Computed values

GaAl2N3 (Cm) / derived from AMSET without the carriers' screening of phonons (r²SCAN's bands fitted to HSE06's, with spin-orbit coupling), and from the phonons' Boltzmann equation (r²SCAN) / maximum p-type thermoelectric figure of merit at 600 K (κL scaled from 300 K) 0.0091
stannite Cu2ZnSiTe4 / derived from AMSET without the carriers' screening of phonons (r²SCAN's bands fitted to HSE06's, with spin-orbit coupling), and from the phonons' Boltzmann equation (r²SCAN) / maximum p-type thermoelectric figure of merit at 600 K (κL scaled from 300 K) 0.361
Cu2MgGeTe4 (I-42m) / derived from AMSET without the carriers' screening of phonons (r²SCAN's bands fitted to HSE06's, with spin-orbit coupling), and from the phonons' Boltzmann equation (r²SCAN+rVV10) / maximum p-type thermoelectric figure of merit at 600 K (κL scaled from 300 K) 0.568
chalcopyrite MgGeP2 / derived from AMSET without the carriers' screening of phonons (r²SCAN's bands fitted to HSE06's, with spin-orbit coupling), and from the phonons' Boltzmann equation (r²SCAN) / maximum p-type thermoelectric figure of merit at 600 K (κL scaled from 300 K) 0.101